When an O atom (of a hydroxyl; neighbours Ga at 1.93 Å (which has 3 O), In at 2.09 Å (5 O), In at 2.62 Å (6 O); H at 1.012 Å; 1.01 Å from the defect) at interstitial H (charge -1; as a hydroxyl; nearest metals Ga at 2.5 Å, In at 2.6 Å, In at 2.8 Å, In at 2.8 Å and In at 3.1 Å) in amorphous InGaZnO4 with a low mass density of 5.24 g cm⁻³ is calculated with r2SCAN ΔSCF (remark: a learned potential made the glass; metals trap two of the electrons, and in HSE06 such forms are almost never as stable as charge +1; without the cell's charged background, about 0.2 eV higher per unit of positive charge), the core-level O 1s binding-energy shift (relative to its element's mean in the defect-free film) is 1.14 eV.
When an O atom (neighbours Ga at 1.88 Å (which has 5 O), Ga at 2.04 Å (5 O), In at 2.15 Å (6 O); 2.49 Å from the defect) at an O vacancy (charge 0; the missing O was bonded to 1 In and 2 Ga; nearest metals Ga at 2.0 Å, In at 2.1 Å, Ga at 2.3 Å, In at 2.4 Å and In at 3.2 Å) in amorphous In-Ga-O with In:Ga = 2:1 is calculated with HSE06 ΔSCF on r2SCAN geometries (remark: not checked against measurements; a learned potential made the glass), the core-level O 1s binding-energy shift (relative to its element's mean in the defect-free film) is 0.18 eV.
When an O atom (neighbours Zn at 1.98 Å (which has 4 O), Zn at 1.99 Å (4 O), Zn at 2.06 Å (3 O), In at 2.10 Å (5 O); 2.74 Å from the defect) at an O vacancy (charge 0; the missing O was bonded to 2 In and 2 Zn; nearest metals Zn at 1.6 Å, Zn at 1.8 Å, In at 1.9 Å, In at 2.8 Å and Zn at 2.9 Å) in amorphous In-Zn oxide (In:Zn = 1:3) is calculated with LAK ΔSCF on r2SCAN geometries (remark: not checked against measurements; a learned potential made the glass), the core-level O 1s binding-energy shift (relative to its element's mean in the defect-free film) is 0.20 eV.
We ran PBEsol ΔSCF on r2SCAN+rVV10 geometries on an O atom (in O2; bonded to O, and to Si of the surface) of reacted O3 (split into CH3O (with CH3 from the slab, with no bond to the surface) and O2 (on C and Si)) on amorphous SiO2 with 4.1 Si-CH3 per nm² (coverage 0.69 per nm²) (remark: not checked against measurements; one small patch, and a learned potential made the glass; other products may be lower) and found that its core-level O 1s binding-energy shift (relative to O bonded to O in gaseous O3) is -3.68 eV.
When Zr incorporated on the Zn sublattice (Zr_Zn) in zinc oxide (charge +2, atom: O with 1 Zr at 1.99 Å and 3 Zn at 2.08 Å, 2.0 Å from the defect) is calculated with PBEsol ΔSCF on r2SCAN geometries (remark: such values missed their lab check), the core-level O 1s binding-energy shift (relative to the perfect crystal) is 1.41 eV.
When an O atom (neighbours Ga at 1.81 Å (which has 4 O), In at 2.18 Å (7 O), In at 2.21 Å (6 O), In at 2.63 Å (5 O); 2.59 Å from the defect) at interstitial H (charge -1; as H on metal; nearest metals In at 1.9 Å, In at 2.0 Å, Ga at 2.8 Å, Ga at 3.0 Å and In at 3.1 Å) in amorphous oxide with a metal composition of In:Ga:Zn = 10:1:1 is calculated with HSE06 ΔSCF on r2SCAN geometries (remark: not checked against measurements; a learned potential made the glass; usually not the lowest form at this charge; without the cell's charged background, about 0.2 eV higher per unit of positive charge), the core-level O 1s binding-energy shift (relative to its element's mean in the defect-free film) is 0.10 eV.
When an O atom (in C2H3O2; bonded to C, and to Hf of the surface) of reacted acetic acid (split into C2H3O2 (on Hf) and H (on O)) on hydroxylated monoclinic HfO2(001), with 7.6 bridging OH per nm² (coverage 0.95 per nm²) is calculated with HSE06 ΔSCF on r2SCAN+rVV10 geometries (remark: not checked against measurements; other products may be lower), the core-level O 1s binding-energy shift (relative to O bonded to C in gaseous AcOH) is -1.45 eV.
When an O atom (neighbours In at 2.07 Å (which has 5 O), In at 2.12 Å (6 O), In at 2.14 Å (5 O), In at 2.45 Å (5 O); 2.38 Å from the defect) at an O vacancy holding one H (charge +1; as H on metal; the missing O was bonded to 3 In and 1 Zn; nearest metals Zn at 1.8 Å, In at 2.1 Å, In at 2.3 Å, In at 2.6 Å and In at 3.4 Å) in amorphous In-Zn-O with In:Zn = 2:1 is calculated with r2SCAN ΔSCF (remark: not checked against measurements; a learned potential made the glass; without the cell's charged background, about 0.2 eV higher per unit of positive charge), the core-level O 1s binding-energy shift (relative to its element's mean in the defect-free film) is 0.00 eV.
We ran HSE06 ΔSCF on r2SCAN geometries on an O atom (of a hydroxyl; neighbours Ga at 1.87 Å (which has 4 O), Ga at 1.94 Å (6 O); H at 1.007 Å; 1.01 Å from the defect) at interstitial H (charge +1; as a hydroxyl; nearest metals Ga at 2.3 Å, In at 2.4 Å, Ga at 2.5 Å, Ga at 2.8 Å and In at 3.0 Å) in amorphous oxide with a metal composition of In:Ga:Zn = 2:1:1 (remark: a learned potential made the glass; without the cell's charged background, about 0.2 eV higher per unit of positive charge) and found that its core-level O 1s binding-energy shift (relative to its element's mean in the defect-free film) is 1.61 eV.
We ran HSE06 ΔSCF on an O atom (bonded to 2 Si at 1.62 to 1.65 Å with an angle of 153°; 3.1 Å from the defect's centre; 0.9 Å into the amorphous SiO2 from the interface) at an N dangling bond (backed by two Si) with S in place of the N (charge 0; 2.1 Å into the amorphous SiO2 from the interface) in a stack of (001) silicon with a nitrided SiO2 dielectric (remark: atoms' shifts narrowly missed their lab check; one small model of the interface) and found that its core-level O 1s binding-energy shift (relative to the mean line inside the amorphous SiO2 without the defect) is -0.68 eV.
When an O atom (in C2F3O2; bonded to C, and to Si of the surface; one of 2 alike) of reacted CF3COOH (split into C2F3O2 (on Si) and H (on Si)) on adsorbate-free Si(100) with buckled Si-Si dimers in a p(2×2) arrangement (coverage 0.85 per nm²) is calculated with HSE06 ΔSCF on r2SCAN+rVV10 geometries (remark: not checked against measurements; other products may be lower), the core-level O 1s binding-energy shift (relative to O bonded to C in gaseous CF3COOH) is -3.26 eV.
When an O atom (of a hydroxyl; neighbours Ga at 1.90 Å (which has 4 O), Ga at 1.96 Å (4 O); H at 0.995 Å; 0.99 Å from the defect) at an O vacancy holding two H (charge +2; as one H on metal and a hydroxyl; the missing O was bonded to 2 In and 1 Ga; nearest metals Ga at 1.9 Å, In at 2.1 Å, In at 2.2 Å, Ga at 3.2 Å and Ga at 3.2 Å) in amorphous In-Ga-Zn oxide (In:Ga:Zn = 1:3:2) is calculated with LAK ΔSCF on r2SCAN geometries (remark: a learned potential made the glass; without the cell's charged background, about 0.2 eV higher per unit of positive charge), the core-level O 1s binding-energy shift (relative to its element's mean in the defect-free film) is 1.60 eV.
When a random atom in amorphous In-Ga-O with In:Ga = 3:1 (defect-free) is calculated with r2SCAN ΔSCF (remark: not checked against measurements; a learned potential made the glass), the core-level O 1s binding-energy shift (relative to its element's mean in the defect-free film, mean over 32 sites) is 0.12 eV, the core-level O 1s binding-energy shift (relative to its element's mean in the defect-free film, lowest of 32 sites) is -0.73 eV, the core-level O 1s binding-energy shift (relative to its element's mean in the defect-free film, highest of 32 sites) is 0.95 eV, the scatter (1σ) of the core-level O 1s binding-energy shift (over 32 sites) is 0.37 eV, the core-level O 1s binding-energy shift (relative to its element's mean in the defect-free film, mean over the 8 sites where it's bonded to 2 In and 1 Ga) is 0.26 eV and the core-level O 1s binding-energy shift (relative to its element's mean in the defect-free film, mean over the 6 sites where it's bonded to 3 In) is -0.29 eV.
We ran LAK ΔSCF on r2SCAN geometries on an O atom (neighbours Ga at 1.83 Å (which has 4 O), Zn at 2.05 Å (5 O), Zn at 2.06 Å (4 O), In at 2.20 Å (6 O); 3.7 Å from the defect) at an O vacancy holding one H (charge +1; as H on metal; the missing O was bonded to 2 In, 1 Ga and 1 Zn; nearest metals In at 1.8 Å, Zn at 2.2 Å, Ga at 2.2 Å, In at 2.5 Å and Zn at 3.4 Å) in amorphous oxide with a metal composition of In:Ga:Zn = 1:3:6 (remark: not checked against measurements; a learned potential made the glass; includes a lasting rearrangement of the glass; without the cell's charged background, about 0.2 eV higher per unit of positive charge) and found that its core-level O 1s binding-energy shift (relative to its element's mean in the defect-free film) is 0.15 eV.
We ran r2SCAN ΔSCF on Si incorporated on the La sublattice (Si_La) in hexagonal lanthanum oxide (charge +1, atom: O with 1 Si at 1.65 Å and 3 La at 2.66 to 2.81 Å, 1.6 Å from the defect) (remark: such values missed their lab check) and found that its core-level O 1s binding-energy shift (relative to the same site in the perfect crystal) is 1.19 eV, its core-level O 1s binding-energy shift (relative to the mean over O's sites in the perfect crystal) is 1.32 eV, its initial-state part of the O 1s shift (relative to the same site in the perfect crystal) is 0.59 eV and its final-state (screening) part of the O 1s shift (relative to the same site in the perfect crystal) is 0.60 eV.
We ran PBEsol ΔSCF on HSE06 geometries on an O atom (bonded to 1 H at 0.98 Å and 2 Al at 1.80 to 1.81 Å; bonded to the added H; 0.5 Å into the amorphous SiO2 from the interface) at interstitial H (charge +1; 1.5 Å into the amorphous SiO2 from the interface) in a stack of amorphous Al2O3/amorphous SiO2 heterostructure (remark: atoms' shifts narrowly missed their lab check; one small model of the interface; includes a wider rearrangement of the stack; includes this model's interface dipole) and found that its core-level O 1s binding-energy shift (relative to the mean line inside the amorphous Al2O3 without the defect) is 2.51 eV, its initial-state part of the O 1s shift (relative to the mean line inside the amorphous Al2O3 without the defect) is 1.83 eV and its final-state (screening) part of the O 1s shift (relative to the mean line inside the amorphous Al2O3 without the defect) is 0.68 eV.